We ran r2SCAN meta-GGA on Li2Al2SiAs4 (Pnma) and found that its formation energy is -0.5 eV per atom.